Simulation summary

crystal	system	method	remark	result
gaseous CoMe	name: methylcobalt	ωB97M-V//ωB97X-D3(BJ)	not checked against measurements	vertical ionization energy 7.63 eV; adiabatic ionization energy 7.62 eV; vertical electron affinity 0.45 eV
InGaZnO4 in a low-density amorphous state at 4.75 g/cm³	O atom (bonded to 1 In, 2 Ga and 1 Zn; 3.13 Å from the defect) at an O vacancy (charge 0; the missing O was bonded to 1 In, 1 Ga and 2 Zn; nearest metals Zn at 2.1 Å, Ga at 2.2 Å, In at 2.3 Å, Zn at 2.4 Å and Zn at 3.0 Å)	LAK on r²SCAN geometries	such values missed their lab check; a learned potential made the glass	quadrupole coupling C_Q of ¹⁷O -3.18 MHz
aqueous half-reaction [TiO(H2O)5]²⁺ + e⁻ ⇌ [Ti(OH)2(H2O)4]⁺	-	ωB97M-V/SMD//B3LYP-D4 with no outer waters and a literature proton hydration energy	this method missed its lab check; the method's mean absolute error on like measurements is 0.49 V	standard reduction potential vs SHE 0.24 V
clean (110) surface of tungsten	reaction MoOF4 → MoF4* + O* at a full inhibitor layer of (dimethylamino)trimethylsilane (bound by SiMe3(NMe2) → SiC5H14N* + ½ H2; 2.0 per nm²), less one molecule per cell,, 1.48 nm² supercell, gas pressure 10 Pa	transition-state theory on optB88-vdW//r²SCAN+rVV10	not checked against measurements; from a constrained structure, not a true saddle; its electronic state is in doubt; with estimated vibrations	log10 of the net rate per site in s⁻¹, ignoring competing reactions (250 °C) 4.2; log10 of the net rate per site in s⁻¹, ignoring competing reactions (400 °C) 4.1; log10 of the net rate per site in s⁻¹, ignoring competing reactions (550 °C) 3.9
4H-silicon carbide	Si interstitial, 4H polytype, charge +3, spin 1/2, about C3v symmetry, nucleus: C with 4 Si at 1.82 to 1.90 Å, 4.1 Å from the atom with the most spin, mean of 3 alike	HSE06	this charge is never the stable one	principal ¹³C hyperfine value (smallest in size) 22.8 MHz; principal ¹³C hyperfine value (middle in size) 22.9 MHz; principal ¹³C hyperfine value (largest in size) 30.1 MHz; core-polarization part of the isotropic ¹³C hyperfine coupling -2.01 MHz
Σ35 (513)[11-2] symmetric tilt grain boundary in rock-salt TaC	-	RPBE	not checked against measurements	work of separation 3.21 J/m²
*CH3C(CH2)OH → *CH3C(CH)OH + *H over Mo(110)	-	rev-vdW-DF2	-	C-H distance in the transition state (breaking bond) 1.66 Å; magnitude of the transition state's imaginary frequency (rigid slab) 843 cm-1; net Bader charge on the adsorbate in the transition state -1.00 e; zero-point correction to the forward barrier -0.16 eV
the aqueous cleavage of the Si-C bond of Si(CH3)2(OH)-CH3 (a cluster model of a low-k organosilicate) by HF2⁻	3 further explicit waters, etchant at 1 mol/L, direct path with no adduct	ωB97M-V/SMD//B3LYP-D4	this method missed its lab check	Gibbs energy of the reactant complex relative to the separated reactants (25 °C) 22.2 kJ/mol; Gibbs energy of the transition state relative to the separated reactants (Si-F forms, Si-C breaks and H transfer, 25 °C) 159.4 kJ/mol; Gibbs energy of the product complex relative to the separated reactants (25 °C) -86.0 kJ/mol
aluminum oxide (Al2O3)	lattice O atom given an initial recoil energy, corundum-type, 4-fold Al coordination, 190-atom cell, T = 0 K, launched along [0.96 -1 0.04 0.74] at 29° to the vector to a bonded neighbor, aimed to pass 0.8 Å from the O atom 2.6 Å ahead	r²SCAN molecular dynamics	-	greatest kinetic energy of any other atom (after a recoil of 42.8 eV) 9.4 eV; greatest kinetic energy of any other atom (after a recoil of 46.9 eV) 12.6 eV; greatest kinetic energy of any other atom (after a recoil of 51.4 eV) 16.4 eV
gas-phase dissociation SiH2(OiPr) → SiH2 + OiPr	-	r²SCAN-D4//ωB97X-D3(BJ)	not checked against measurements	bond dissociation energy at 0 K 3.92 eV
formation of TaCl3* and an adsorbed nitrogen atom from TaNCl3* on nitrogen-terminated ε-TaN(10-11)	-	rev-vdW-DF2	this method missed its lab check; the saddle is mainly another motion than the bond's breaking	activation barrier from the adsorbed reactant 1.73 eV
aqueous Ga-O scission with HF2⁻ as the etching species (GaF2(H2O)-OGa(OH)2(H2O) cluster for Ga2O3)	explicit solvation by 3 further H2O, 1 mol dm⁻³ etchant, mechanism in which the metal first coordinates the new ligand	ωB97M-V/SMD//B3LYP-D4	this method missed its lab check; the change with temperature is unreliable; the metal has fewer neighbors than in many solids, so may react far more easily than its film; the metal may hold too few waters; ωB97M-V's barriers on metals are below measured ones; forms with a further bridge, which can be much lower, were left out	Gibbs energy barrier at 80 °C (largest rise from the reactants or any minimum reached first) 34.3 kJ/mol; log10 of the Eyring rate per bond in s⁻¹ (80 °C, 1 mol/L of etchant) 7.8
magnesia (MgO)	interstitial Ge (Ge_i) diffusion, path: the lowest for long-range travel, charge +2	PBEsol	not checked against measurements	lowest principal value of the saddle's elastic dipole less the ground state's orientation average (positive if it expands the crystal) -8.6 eV; middle principal value of the saddle's elastic dipole less the ground state's orientation average (positive if it expands the crystal) 6.3 eV; highest principal value of the saddle's elastic dipole less the ground state's orientation average (positive if it expands the crystal) 13.3 eV
amorphous In-Ga-Zn oxide (In:Ga:Zn = 2:2:1)	Ga atom (bonded to 4 O at 1.80 to 1.89 Å) (the higher in coupling of 2 such), defect-free, quenched sample 2	HSE06 on r²SCAN geometries	such values missed their lab check; a learned potential made the glass	quadrupole coupling C_Q of ⁷¹Ga -20.2 MHz
gaseous SiH2Me	name: dihydrido(methyl)silicon	ωB97M-V without VV10//ωB97X-D3(BJ)	not checked against measurements	mean static electronic polarizability 7.00 Å³
Al-substituted rutile TiO2 (16-f.u. supercell, 2 Al_Ti, 1 oxygen vacancy)	epitaxial (101) film at 50% of the coherent strain on MoO2, lowest in energy of the configurations tested, P1, referred to ideal rutile axes	PBEsol	the same calculation in PBEsol on the r2SCAN+rVV10 structure missed its lab check; the rutile cell can't hold a distortion that may lower it; for one orientation of the dopants	optical permittivity along a 5.87; optical permittivity along b 6.01; optical permittivity along c 7.37